crystal	space group	system	method	remark	result
Y<sub>2</sub>Ga<sub>2</sub>Se	#166	sulfur at the selenium position (S<sub>Se</sub>), on 1 of 7 sublattice sites	hybrid DFT (HSE06)	-	electronic DOS in a window of about ±0.4 eV centered on the Fermi energy 0.188 states/eV per atom
Pd<sub>3</sub>Se<sub>4</sub>	#166	neutral selenium-on-palladium antisite (Se<sub>Pd</sub>) (next to 6 Se), periodic cell with 28 atoms	r2SCAN+rVV10	-	electronic DOS in a window of about ±0.4 eV centered on the Fermi energy 0.416 states/eV per atom
Pt<sub>7</sub>Ni	#225	silver at the nickel position (Ag<sub>Ni</sub>), on 1 of 4 sublattice sites	DFT (PBEsol)	-	electronic DOS in a window of about ±0.4 eV centered on the Fermi energy 1.392 states/eV per atom; DOS spin polarization near E<sub>F</sub> -19.56 %; total magnetic moment per cell 5.74 Bohr magnetons; largest local magnetic moment (spin contribution) 0.924 Bohr magnetons
Mo3ReS4Se4	Pmm2, No. 25	-	rVV10	-	electronic DOS in a window of about ±0.4 eV centered on the Fermi energy 0.250 states/eV per atom
CaYPd<sub>6</sub>	#123	lanthanum at the calcium position (La<sub>Ca</sub>), on 1 of 4 sublattice sites	HSE03	-	electronic DOS in a window of about ±0.4 eV centered on the Fermi energy 0.370 states/eV per atom
orthorhombic PtSi	Pnma	Rh substituting for Pt, 6.25% Rh	DFT (PBEsol)	-	electronic DOS in a window of about ±0.4 eV centered on the Fermi energy 0.246 states/eV per atom
Ni<sub>2</sub>Al<sub>9</sub>	#14	neutral aluminum vacancy (V<sub>Al</sub>) (site 5 of 5), periodic cell with 44 atoms	DFT (PBEsol)	-	electronic DOS in a window of about ±0.4 eV centered on the Fermi energy 0.320 states/eV per atom
Ta<sub>4</sub>N<sub>5</sub>	#87	calcium at the tantalum position (Ca<sub>Ta</sub>), x_Ca = 25%	r2SCAN+SOC	-	electronic DOS in a window of about ±0.4 eV centered on the Fermi energy 0.222 states/eV per atom
ZrAuGe2	C2/m	Ga substituting for Au, 1 in 8	DFT (r2SCAN)	-	electronic DOS in a window of about ±0.4 eV centered on the Fermi energy 0.377 states/eV per atom
Ru<sub>6</sub>NiCu<sub>2</sub>Al<sub>5</sub>	#99	iron at the ruthenium position (Fe<sub>Ru</sub>) (site 3 of 6), x_Fe = 16.7%	LAK	doubtful: the cells may be in different spin or electronic states, so their differences needn't come from the stated change	electronic DOS in a window of about ±0.4 eV centered on the Fermi energy 0.629 states/eV per atom; total magnetic moment per cell 5.739 Bohr magnetons
B11 TiAu	P4/nmm	Bi substituting for Au, 12.5% Bi	DFT (PBEsol)	-	electronic DOS in a window of about ±0.4 eV centered on the Fermi energy 0.713 states/eV per atom
V<sub>5</sub>Cr<sub>6</sub>MoGe<sub>4</sub>	#5	-	DFT (r2SCAN)	-	electronic DOS in a window of about ±0.4 eV centered on the Fermi energy 0.556 states/eV per atom; energy of mixing ΔE<sub>mix</sub> (reference states: Cr<sub>3</sub>Mo<sub>3</sub>Ge<sub>2</sub> and V<sub>3</sub>Cr<sub>3</sub>Ge<sub>2</sub>, both in space group R32) -1.985 meV atom⁻¹
ZrCu9In2	R-3m	-	WC	-	electronic DOS in a window of about ±0.4 eV centered on the Fermi energy 0.447 states/eV per atom
La<sub>5</sub>Ru<sub>2</sub>Au	#69	-	r2SCAN+SOC	-	electronic DOS in a window of about ±0.4 eV centered on the Fermi energy 0.866 states/eV per atom
MnFe<sub>4</sub>Pt<sub>3</sub>Ni<sub>2</sub>	#12	copper at the nickel position (Cu<sub>Ni</sub>), on 1 of 6 sublattice sites	r2SCAN+rVV10	-	electronic DOS in a window of about ±0.4 eV centered on the Fermi energy 0.595 states/eV per atom; DOS spin polarization near E<sub>F</sub> -54.68 %; total magnetic moment per cell 55.61 Bohr magnetons; largest local magnetic moment (spin contribution) 3.810 Bohr magnetons
HfZr<sub>4</sub>C<sub>2</sub>N<sub>3</sub>	#107	-	BEEF-vdW	-	electronic DOS in a window of about ±0.4 eV centered on the Fermi energy 0.273 states/eV per atom
Hf<sub>2</sub>ZrNbN<sub>4</sub>	#166	scandium at the zirconium position (Sc<sub>Zr</sub>), on 1 of 4 sublattice sites	DFT (PBEsol)	doubtful	electronic DOS in a window of about ±0.4 eV centered on the Fermi energy 0.347 states/eV per atom
Y<sub>2</sub>IrPdC	#123	-	OFR2	-	electronic DOS in a window of about ±0.4 eV centered on the Fermi energy 0.412 states/eV per atom
Sr<sub>2</sub>Ca<sub>2</sub>Au	#12	potassium at the strontium position (K<sub>Sr</sub>), on 1 of 12 sublattice sites	hybrid DFT (HSE06)	doubtful: the cells may differ in a second way, such as a distortion that only some of them made, so their differences needn't come from the stated change	electronic DOS in a window of about ±0.4 eV centered on the Fermi energy 0.802 states/eV per atom
Hf<sub>3</sub>Co<sub>2</sub>Zn<sub>3</sub>	#157	-	hybrid DFT (HSE06)	-	electronic DOS in a window of about ±0.4 eV centered on the Fermi energy 0.465 states/eV per atom
YCu<sub>3</sub>Al<sub>2</sub>	#63	lanthanum at the yttrium position (La<sub>Y</sub>), on 1 of 4 sublattice sites	hybrid DFT (HSE06)	-	electronic DOS in a window of about ±0.4 eV centered on the Fermi energy 0.330 states/eV per atom
HfNbNiSi<sub>2</sub>	#12	manganese at the nickel position (Mn<sub>Ni</sub>), on 1 of 6 sublattice sites	GAM	-	electronic DOS in a window of about ±0.4 eV centered on the Fermi energy 0.521 states/eV per atom
MgSc<sub>3</sub>N	#221	neutral magnesium vacancy (V<sub>Mg</sub>), periodic cell with 35 atoms	DFT (r2SCAN)	-	electronic DOS in a window of about ±0.4 eV centered on the Fermi energy 0.753 states/eV per atom
ScIrAu<sub>2</sub>	#123	neutral gold-on-iridium antisite (Au<sub>Ir</sub>), periodic cell with 32 atoms	hybrid DFT (HSE06)	-	electronic DOS in a window of about ±0.4 eV centered on the Fermi energy 0.202 states/eV per atom
Rh<sub>6</sub>PtGa	#12	-	r2SCAN+rVV10	-	electronic DOS in a window of about ±0.4 eV centered on the Fermi energy 1.162 states/eV per atom
A15 V<sub>3</sub>Pt	#223	cobalt at the platinum position (Co<sub>Pt</sub>), on 1 of 8 sublattice sites	HSE12s	-	electronic DOS in a window of about ±0.4 eV centered on the Fermi energy 0.736 states/eV per atom
Cu4TeSe5	Pmmn	Bi substituting for Se (next to 4 Cu), 1 in 20	hybrid DFT (HSE06)	-	electronic DOS in a window of about ±0.4 eV centered on the Fermi energy 0.438 states/eV per atom
SrRuIr2Ga4	R-3m	-	DFT (r2SCAN)	-	electronic DOS in a window of about ±0.4 eV centered on the Fermi energy 0.361 states/eV per atom
In5Sn2	C2/m	neutral H interstitial, 28-atom cell	r2SCAN+SOC	-	electronic DOS in a window of about ±0.4 eV centered on the Fermi energy 0.446 states/eV per atom
LaPt<sub>2</sub>Zn<sub>2</sub>	#139	-	HSEsol+SOC	-	electronic DOS in a window of about ±0.4 eV centered on the Fermi energy 0.364 states/eV per atom
Ag<sub>5</sub>Cu<sub>3</sub>	#8	neutral copper vacancy (V<sub>Cu</sub>) (next to 8 Ag and 4 Cu), periodic cell with 32 atoms	HISS	-	electronic DOS in a window of about ±0.4 eV centered on the Fermi energy 0.223 states/eV per atom
MgLaSn	#157	neutral tin interstitial (Sn<sub>i</sub>), periodic cell with 27 atoms	hybrid DFT (HSE06)	-	electronic DOS in a window of about ±0.4 eV centered on the Fermi energy 0.451 states/eV per atom